W in an interstitial position in 3R-MoS$_2$ (space group R3m) was studied in r²SCAN+rVV10 with HSE06 band edges (remark: a lower state may be missing; spin-orbit coupling matters here, and is left out; less sure for a partly filled d or f shell), where its E(2+/+) - E$_{VBM}$ equals 0.57 eV, its E$_{CBM}$ - E(2+/+) equals 0.85 eV, its E(+/0) - E$_{VBM}$ equals 0.99 eV and its E$_{CBM}$ - E(+/0) equals 0.44 eV.
An O atom (of a hydroxyl; neighbours In at 2.27 Å (which has 6 O), In at 2.27 Å (5 O), In at 2.40 Å (5 O); H at 0.987 Å; 0.99 Å from the defect) at an O vacancy holding two H (charge +2; as one H on metal and a hydroxyl; the missing O was bonded to 3 In; nearest metals In at 1.9 Å, In at 2.1 Å, In at 2.3 Å, In at 3.1 Å and Ga at 3.3 Å) in a-In–Ga–Zn–O with cation ratio In:Ga:Zn = 2:1:1 was studied in LAK on r²SCAN geometries (remark: such values missed their lab check; a learned potential made the glass; the sign means little, as η is near 1), where its ¹⁷O quadrupole coupling constant (C_Q) equals -5.23 MHz and its quadrupole asymmetry parameter η equals 0.78.
gaseous GeI2 (name: diiodogermylene) was studied in B2GP-PLYP-D3(BJ)//ωB97X-D3(BJ), where its vertical IP equals 8.89 eV.
Within transition-state theory on rev-vdW-DF2//r²SCAN+rVV10, the reaction MeSO3H → O3SMe* + H* (by O-H scission, opening one of the surface's Si-O bonds; MeSO3H = methanesulfonic acid) on methyl-terminated amorphous SiO$_2$ with residual OH (2.8 Si-CH$_3$ and 1.4 OH per nm²), a model of SiOCH (in-plane cell area 1.45 nm², pressure of the gas 10 Pa) (remark: this method missed its lab check on sticking probabilities; one patch of a glass that a learned potential made; the product can fall back, so it assumes a further step that takes 1 s; the slab may have a lower form; with estimated vibrations) is found to have a log10 of the net rate per site in s⁻¹ at 150 °C, ignoring competing reactions of -20.3, a log10 of the net rate per site in s⁻¹ at 250 °C, ignoring competing reactions of -19.2, a log10 of the net rate per site in s⁻¹ at 350 °C, ignoring competing reactions of -18.4 and a log10 of the net rate per site in s⁻¹ at 450 °C, ignoring competing reactions of -17.8.
Within rev-vdW-DF2//r²SCAN+rVV10, the reaction O-H* + Ti(NMe2)4 → O-Ti(NMe2)3* + HNMe2 (first ligand exchange) on hydroxylated monoclinic ZrO$_2$($\bar{1}$11) with 4.5 bridging OH/nm² (surface cell area 1.33 nm²) (remark: not checked against measurements) is found to have a reactant adsorption energy (negative if bound) of -1.26 eV, a net reaction energy including product desorption, from separated reactants to separated products of -1.30 eV, a ΔE$_{rxn}$ from the separated reactants to the separated products, at the most favourable site found of -2.51 eV, an energy change from separated reactants to products still adsorbed on the surface of -1.34 eV and a desorption energy of the gas-phase product of 0.04 eV.
CH3CH2CH2CH2 adsorbed on Mo/Si-terminated tetragonal MoSi2(110) was studied in rev-vdW-DF2, where its q$_{Bader}$(ads) equals -0.60 e, its adsorption-induced work function change at a coverage of one adsorbate per 1.25 nm² equals -0.41 eV and its ω$_{max}$ of the adsorbate (harmonic) equals 3009 1/cm.
the NiCl + HCl abstraction channel of the gas-phase H + NiCl$_2$ reaction was studied in PBE0-D3(BJ)//ωB97X-D3(BJ) (remark: the same calculation in ωB97M-V missed its lab check on transition metals' reaction enthalpies), where its ΔH$_r$(T = 298 K) equals -62.8 kJ mol⁻¹.
Within HISS, interstitial H at the interface between SiO$_2$ and Si$_{0.75}$Ge$_{0.25}$(001) strained to the Si lattice (distance to interface 2 = 1.9 Å, in a-SiO$_2$, CN(O) = 1 at q = +1, CN(Si) = 1 at q = -1) (remark: one site in one model; a metastable level in HSE06; a lower state of another sort isn't counted; the H stays a proton, with its electrons on the stack's own atoms; the same calculation in HSE06 missed its lab check) is found to have a (+1/0) charge transition level above the VBM of Si$_{0.75}$Ge$_{0.25}$ of 0.94 eV.
The etch step (*Si)2SiF2 + H2O(g) → (*Si)SiF2(OH) + *SiH (H2O breaking the Si-Si back bond; once the site has reacted with 1 F2) on (100) silicon with a 2×1 dimer reconstruction and every dimer atom singly F-terminated (1.18 nm² supercell) was studied in transition-state theory on HSE06-D3(BJ)//r²SCAN+rVV10 with a CCSD(T) cluster correction (remark: r2SCAN+rVV10 missed its lab check on barriers), where its common logarithm of the rate in s⁻¹ per empty site for crossing the barrier from the gas at 1 Torr and 25 °C equals -11.1, its common logarithm of the rate in s⁻¹ per empty site for crossing the barrier from the gas at 1 Torr and 250 °C equals -5.6, its common logarithm of the rate in s⁻¹ per empty site for crossing the barrier from the gas at 1 Torr and 600 °C equals -2.6, its log₁₀ of the surface reaction rate constant k (s⁻¹) from the adsorbed state at 25 °C equals -7.9, its log₁₀ of the surface reaction rate constant k (s⁻¹) from the adsorbed state at 250 °C equals 0.4 and its log₁₀ of the surface reaction rate constant k (s⁻¹) from the adsorbed state at 600 °C equals 4.8.
Within RPBE//r²SCAN+rVV10, the removal of one surface atom as ZnCl2(g) on originally adsorbate-free amorphous InGaZnO$_4$ following an uptake of 6.0 HCl per nm² (surface unit cell of 1.16 nm²) (remark: not checked against measurements; a rebuilt layer, which a real surface needn't reach; an upper bound; one patch of a glass that a learned potential made) is found to have a removal energy at the easiest site found, with any ligands taken from the surface of 0.29 eV.
Within harmonic transition-state theory on rev-vdW-DF2, the formation of RhO* and hfac* from RhO(hfac)* on the Rh(111) substrate (hfac: hexafluoroacetylacetonate) (remark: this method missed its lab check on barriers) is found to have a log10 k$_f$(200 °C) in s⁻¹ of 5.1, a log10 k$_f$(300 °C) in s⁻¹ of 6.5, a log10 k$_f$(400 °C) in s⁻¹ of 7.5 and a log10 of the reverse rate coefficient in s⁻¹ per surface site at 300 °C, for unit coverages of the reacting species of 11.1.
the reaction Ir(acac)(CO)* → Ir(CO)* + acac* on Si-terminated IrSi(011) (axes b < a < c) (acac: acetylacetonate) was studied in harmonic transition-state theory on r²SCAN+rVV10//rev-vdW-DF2 (remark: the same calculation in rev-vdW-DF2 missed its lab check on barriers; the barrier may be far too high, as the path may not begin at the reactant's lowest pose), where its log10 k$_f$(200 °C) in s⁻¹ equals -5.5, its log10 k$_f$(300 °C) in s⁻¹ equals -2.0, its log10 k$_f$(400 °C) in s⁻¹ equals 0.5 and its log10 of the reverse rate coefficient in s⁻¹ per surface site at 300 °C, for unit coverages of the reacting species equals 0.7.
Within scalar-relativistic CCSD(T), an isolated neutral Fe–Re atom pair (state: lowest found, energy reference: free atoms) (remark: not checked against measurements; lacks spin-orbit coupling, which matters here) is found to have a potential energy of interaction with the atoms 2 Å apart of 0.392 eV.
Within transition-state theory on HSE06-D3(BJ)//r²SCAN+rVV10, the etch step CCl4(g) → CCl2 (on 1 O) + 2 Cl (each on 1 Ti) (CCl4 breaking its C-Cl bond) on clean rutile TiO$_2$(110) surface (surface unit cell of 1.15 nm²) (remark: not checked against measurements; sensitive to the slab's thickness; the saddle may be that of another motion) is found to have a log10 of the pseudo-first-order rate constant in s⁻¹ per free site, from the gas at 1 Torr and 250 °C of -3.5, a log10 of the pseudo-first-order rate constant in s⁻¹ per free site, from the gas at 1 Torr and 600 °C of -1.1, a log10 k (k in s⁻¹) at 25 °C, starting from the adsorbed state of -9.5, a log10 k (k in s⁻¹) at 250 °C, starting from the adsorbed state of 0.2 and a log10 k (k in s⁻¹) at 600 °C, starting from the adsorbed state of 5.3.
an additional F atom in a-Ti$_{35}$Al$_{15}$N$_{50}$ (averaged over structural models) was studied in r²SCAN (remark: not checked against measurements; a most stable site has a host atom moved to another place, and a lower one may have been missed; a learned potential made the glass), where its zero-point correction to the solution energy at the most stable site (from F2 gas) equals 0.03 eV.
A Cl atom (in Cl2Si; bonded to Si) of reacted SiHCl3 (split into Cl2Si (on Co), H (on Co) and Cl (on Co)) on pristine Co(0001) (coverage 1.19 × 10¹⁴ cm⁻²) was studied in RPBE ΔSCF on r²SCAN+rVV10 geometries (remark: its lab check passed, but had no case like this; other products may be lower), where its chlorine 2p3/2 electron binding energy below the Fermi level after calibration against a single experimental peak equals 198.92 eV.
Within r²SCAN+rVV10, a short-circuited thin-film capacitor of (001)-oriented P4mm PbZr$_{0.5}$Ti$_{0.5}$O$_3$ contacted by the SrO planes of two SrIrO$_3$(001) electrodes (17 cation planes thick, ending in (Zr,Ti)O2, ordered alloy, cubic perovskite SrIrO3 strained to fit the film, abrupt single-domain model, planes counted from the interface that the polarization points away from) (remark: not checked against measurements) is found to have a DOS at the Fermi level in cation layer 13 of 1.8e-05 per eV per cation, a DOS at the Fermi level in cation layer 14 of 2.9e-05 per eV per cation, a DOS at the Fermi level in cation layer 15 of 0.00053 per eV per cation, a DOS at the Fermi level in cation layer 16 of 0.0016 per eV per cation and a DOS at the Fermi level in cation layer 17 of 0.022 per eV per cation.
Within r²SCAN + spin-orbit coupling, NiAs-type PtPb (remark: not checked against measurements) is found to have a total Fermi surface area, summed over both spins of 28.5 Å⁻², a ⟨v$_F$⟩ of 8.79 ×10⁵ m/s and a N(E$_F$) of 0.496 states/(eV atom).
Within ωB97X-D3(BJ), gaseous InF(OH)⁺ (singlet, cation of: fluoro(hydroxo)indium) is found to have a vibrational zero-point energy of 0.400 eV.
Within HSE06+rVV10 on r²SCAN+rVV10 geometries, single K atom on freestanding 1T-HfSe$_2$ monolayer with two Se vacancies at nearest sites on opposite faces (remark: the same calculation in r2SCAN+rVV10 missed its lab check; the empty opening is metastable) is found to have a binding energy at the global-minimum site with respect to the free atom, positive if bound of 2.41 eV, a ΔE$_{TS}$ for atom permeation, referenced to the gas-phase atom of -0.09 eV, a ΔE at the most stable site, relative to an adatom on the defect-free sheet of 0.15 eV and a transition-state energy of through-layer migration, adatom on the pristine layer as reference of 2.47 eV.
The reaction [C4H9O3P]H* + Hf(NMe2)4 → [C4H9O3P]Hf(NMe2)3* + HNMe2 (Hf(NMe2)4 = tetrakis(dimethylamido)hafnium) at a full inhibitor layer of butylphosphonic acid (bound by BuPO3H2 → PC4H10O3* + ½ H2; 5.4 per nm²) on bare Cu(111) surface (in-plane cell area 1.48 nm², pressure of the gas 10 Pa) was studied in transition-state theory on optB88-vdW//r²SCAN+rVV10 (remark: not checked against measurements; from a constrained structure, not a true saddle; the final products' energy is unknown; with estimated vibrations), where its log10 of the net rate per site in s⁻¹ at 150 °C, ignoring competing reactions equals -28.5, its log10 of the net rate per site in s⁻¹ at 250 °C, ignoring competing reactions equals -24.1 and its log10 of the net rate per site in s⁻¹ at 350 °C, ignoring competing reactions equals -21.1.
N$_2$(ads) → 2 N(ads) on Mo(110) with 10.7 preadsorbed F atoms per nm² (1.12 nm² surface supercell) was studied in harmonic transition-state theory on optB88-vdW//rev-vdW-DF2 (remark: the same calculation in rev-vdW-DF2 missed its lab check on clean surfaces' barriers; the layer rearranges into a higher form than its reference, and a lower one may exist; the layer has a lower arrangement that the search missed), where its log10 k$_f$(200 °C) in s⁻¹ equals 5.3, its log10 k$_f$(300 °C) in s⁻¹ equals 6.7, its log10 k$_f$(400 °C) in s⁻¹ equals 7.7 and its log10 of the reverse rate coefficient in s⁻¹ per surface site at 300 °C, for unit coverages of the reacting species equals -10.5.
H adatom defect on a suspended 1T-ZrS$_2$ monolayer was studied in dielectric-dependent range-separated hybrid r²SCAN (remark: depends on the cell's size; the same atoms are lower as another defect; such values missed their lab check), where its E(0/-) - E$_{VBM}$ equals 2.48 eV, its E$_{CBM}$ - E(0/-) equals 0.38 eV and its CTL (0/-1) w.r.t. vacuum equals -5.03 eV.
A surface O atom (bonded to H and 2 Al, and to Ga of the adsorbate; donating 2 H bonds to O; level with the adsorbate-free surface's top heavy atom) beside intact adsorbed GaCl on hydroxylated α-Al$_2$O$_3$(0001) surface with 15.3 bridging OH groups per nm² (coverage 0.73 × 10¹⁴ cm⁻²) was studied in HSE06 ΔSCF on r²SCAN+rVV10 geometries (remark: its lab check passed, but had no case like this; partly dissociated, with a bond stretched by over 18%), where its oxygen 1s ionisation energy referred to the adsorbate-free surface's vacuum level after calibration against a single measured line equals 535.63 eV and its XPS chemical shift of O 1s from the substrate component equals 1.47 eV.
Within rev-vdW-DF2, TiHNF adsorbed on TiN(100) exposing both N and Ti atoms is found to have a q$_{Bader}$(ads) of -0.77 e, an adsorption-induced work function change at a coverage of one adsorbate per 1.07 nm² of 0.54 eV and an ω$_{max}$ of the adsorbate (harmonic) of 1283 1/cm.
TiO$_2$:Ge (rutile, 1 Ge_Ti in 8 f.u.) (coherent (101) epilayer on SnO$_2$ substrate, SG P1, ideal rutile crystal axes) was studied in PBEsol on r²SCAN+rVV10 geometries (remark: this method missed its lab check), where its optical dielectric constant along the a axis equals 6.00, its ε^∞_bb equals 6.03 and its high-frequency relative permittivity parallel to the c axis equals 7.73.
An ordered monolayer of the carboxylic acid C12H22O2 (R-COOH → RCOO* + H*, R = undec-10-enyl, H* on a surface anion) on bare monoclinic HfO2(-111) (2.29 molecules per nm², 1 per cell) was studied in rev-vdW-DF2 (remark: this kind of calculation missed its lab check; such changes were mostly too negative), where its work function shift ΔΦ on coating (vacuum-level step, excluding band bending) equals -1.35 eV.
Within PBE0-D3(BJ)//ωB97X-D3(BJ), the gas-phase dissociative electron attachment e⁻ + MnCpF → MnF + Cp⁻ (remark: not checked against measurements) is found to have a 0 K thermochemical threshold energy of 1.45 eV.
the electron-induced loss of a singly charged oxygen cation from gas-phase RhOI leaving neutral RhI and 2 free electrons was studied in PBE0-D3(BJ)//ωB97X-D3(BJ) (remark: not checked against measurements), where its 0 K thermochemical threshold energy equals 17.46 eV.
Within transition-state theory on HSE06-D3(BJ)//r²SCAN+rVV10, (tert-butylimido)tris(dimethylamido)tantalum adsorbed on amorphous Si$_3$N$_4$ with 4.3 NH$_2$ and 4.3 NH per 100 Å² of surface (1.16 nm² surface unit cell) (remark: not checked against measurements; crowded by its periodic images; one patch of a glass that a learned potential made; the slab has a lower form) is found to have an Arrhenius E$_{des}$ for intact molecular desorption at 250 °C of 1.19 eV, a log10 k$_{des}$ (k$_{des}$ in s⁻¹) for desorption of the intact molecule at 150 °C of 5.1, a log10 k$_{des}$ (k$_{des}$ in s⁻¹) for desorption of the intact molecule at 250 °C of 7.9, a log10 k$_{des}$ (k$_{des}$ in s⁻¹) for desorption of the intact molecule at 350 °C of 9.7 and a log10 k$_{des}$ (k$_{des}$ in s⁻¹) for desorption of the intact molecule at 450 °C of 11.0.
a single Cu_ad on clean NiSi(010) (standard Pnma setting, b shorter than a and c) (any adsorbate–surface reaction included) was studied in RPBE (remark: the same calculation in r2SCAN+rVV10 missed its lab check; it reacts with the surface, and a lower structure may well be missing; the thin slab distorts; the surface is metastable, as it has a lower form), where its energy gain on adsorption of an isolated atom, E(slab) + E(free atom) − E(adatom/slab) equals 3.20 eV.
Within PBEsol, cleavage along a (110) plane doped with Ni at Fe sites in Fe (space group Im$\bar{3}$m) (Γ_Ni = 4.55 nm⁻² (1 per 4 primitive 2D cells), cell charge q = 0, cleaved between atomic planes spaced by 1.97 Å) is found to have an unrelaxed separation energy at an opening displacement of 0.25 Å of 0.411 J/m², an unrelaxed separation energy at an opening displacement of 0.45 Å of 1.072 J/m², an unrelaxed separation energy at an opening displacement of 0.56 Å of 1.479 J/m², an unrelaxed separation energy at an opening displacement of 0.65 Å of 1.815 J/m², an unrelaxed separation energy at an opening displacement of 0.9 Å of 2.695 J/m² and an unrelaxed separation energy at an opening displacement of 1.4 Å of 4.002 J/m².